Task: estimate the rev-vdW-DF2 result for the band of the antisymmetric C-H stretch of CH3 bonded to In (4 modes per cell) at the reacting site after the step O-SiMe3* + InMe3 → O-InMe2* + SiMe4 (earlier: SiMe3(NMe2) binds at O-H and loses NMe2 as HNMe2) on hydroxylated (101) face of α-cristobalite SiO2 with 4.9 OH nm⁻² present as single silanols (1.6 nm² cell) (remark: such values missed their lab check in r2SCAN+rVV10; the product may have lower forms).
Answer: intensity-weighted mean harmonic frequency 3053 cm^-1